Computed values

Cs2ErGaBr6 (P21/c) by r²SCAN => mass per unit volume 4.30 g cm⁻³, energy relative to the most stable decomposition products 47 meV atom⁻¹
AlPO4 (P42/m) by HSE06 => calculated min. direct gap 7.45 eV